Simulation summary

crystal  case  theory  remark  r(F-W) [Å]  H···A distance as acceptor A in O–H···A [Å]  height z (z = 0 at the top heavy atom of the adsorbate-free surface) [Å]
α-cristobalite SiO2(101) with 4.9 Q³ silanols/nm²  F atom (in F4W; bonded to W; accepting an H bond from O; one of 2 alike) of the adsorbed product of the step O-H* + O-WF5* → (O)2WF4* + HF (earlier: WF6 binds at O-H and loses F as HF), surface coverage 0.61 nm⁻²  r2SCAN+rVV10  the product may have lower forms  1.87  1.97  0.9